First-principles data

| Compound | Space group | Case | Method | Remark | Result |
|---|---|---|---|---|---|
| (11-20)-oriented CaHfO₃ surface | R-3 | 5.5 Å thick | GGA-PBEsol | - | electron affinity 2.23 eV |
| Zn2PN3 | Cmc21 | Co substituting for P, 1 in 6 | r2SCAN+rVV10 | - | energy of substitution 4.86 eV |
| TiV5Sb2 | P-4m2 | neutral V-on-Ti antisite, 32-atom cell | HSE | - | DOS within ~0.4 eV of E_F 0.562 states/eV per atom |
| Sc₃Zr | C2/m | Lu at the Sc position (Lu_Sc) (site 1 of 3), substitution level 1/24 | OFR2 | doubtful: it includes the strain energy of another functional's geometry | energy of substitution 0.09 eV |
| A15 Mo3Pt | Pm-3n | Co substituting for Pt, 1 in 8 | HSE | doubtful | energy of substitution 0.55 eV |
| Mg₄NiAu₂ | R-3m | neutral Au-on-Ni antisite (Au_Ni), 28 atoms per supercell, pure elements as reference | r²SCAN | - | E_f -0.95 eV |
| GaAl₄P₄As | Imm2 | - | SevenNet-0 (machine-learned potential) | - | lowest zone-center optical phonon frequency (negative if imaginary) 76.95 cm-1 |
| BaPd2Ga | P63/mmc | - | PET-OMat-S (machine-learned potential) | - | elastic stiffness constant C44 12.72 GPa; Hill-averaged Poisson ratio 0.325; v_L (polycrystal) 3.286 km s⁻¹; aggregate shear-wave velocity V_S 1.673 km s⁻¹; θ_D from the mean sound velocity 192.4 K |
| (101)-oriented PdAuIn₄ surface | P4/mmm | 14.9 Å thick | HSE | doubtful: it includes the strain energy of another functional's geometry | surface energy γ 0.75 J m-2 |
| monoclinic K2Na3AuO4 (potassium sodium gold oxide) | C2/m | potassium-site rubidium, 1-in-6 replacement | HSE | - | calculated largest gap near E_F 3.214 eV; calculated HOMO-LUMO gap 3.214 eV |
| CdHgSTe | Pm | neutral Te-on-S antisite (Te_S) (next to 2 Cd and 2 Hg), 24 atoms per supercell, pure elements as reference | HSE | doubtful: it includes the strain energy of another functional's geometry | E_f 0.22 eV |
| CsRb₃Pt₂Bi₄ | Amm2 | - | GGA-PBEsol | - | volume 37.0 Å3/atom |
| NaBa₃Ta₂O₉ | P-3m1 | N at the O position (N_O) (next to 2 Ta), substitution level 1/18 | r²SCAN | - | energy of substitution 5.00 eV |
| (100)-oriented GaAl₄PSb₄ surface | Imm2 | 4.3 Å thick | HISS | - | calculated lowest direct bandgap 2.400 eV |
| Rb₂Te₅ | C2/m | neutral Te monovacancy (V_Te) (3-fold site), supercell of 28 atoms, under rubidium-rich conditions | rev-vdW-DF2 | - | E_f -0.18 eV |
| LiUO3 | R3c | (11-20) surface, 10.8 Å film | r²SCAN | doubtful: it includes the strain energy of another functional's geometry | surface energy γ 1.13 J m-2 |
| Be₂La₂O₅ | C2/c | Br at the O position (Br_O) (site 3 of 4), substitution level 1/20 | HSE | - | calculated largest gap near E_F 4.109 eV; calculated HOMO-LUMO gap 1.007 eV; total magnetic moment per cell 1 Bohr magnetons; largest local spin magnetic moment μ_spin 0.147 Bohr magnetons |
| Ta₂NbNi₃Al₆ | Cm | neutral Al monovacancy (V_Al) (site 1 of 6), 36 atoms per supercell, pure elements as reference | vdW-DF2 | doubtful: it includes the strain energy of another functional's geometry | E_f 0.95 eV |
| (010)-oriented Y₂PdGa₂ surface | C2/m | 8.6 Å thick | HSE | - | DOS within ~0.2 eV of E_F 0.583 states/eV per atom |
| Sc₂TaNbGe₂ | - | (001) slab, about 15 Å thick, with hafnium in place of the outermost scandium | HISS | - | work function 2.84 eV |
| MoSSe | R3m | 2D sheet, 2-layer | MS1 | - | hole effective mass (harmonic mean over directions) 1.102 m_0 |
| CoPt₃ | P4/mmm | - | GGA-PBEsol | - | heat of formation -0.06 eV/atom |
| BiSbSeTe₂ | R-3m | 2D sheet, 3-layer | HISS+SOC | - | calculated E_gap 0.16 eV |
| CaRhGe₂ | C2/m | neutral Ge monovacancy (V_Ge) (site 3 of 3), 32 atoms per supercell, pure elements as reference | HSE | doubtful: it includes the strain energy of another functional's geometry | E_f 1.70 eV |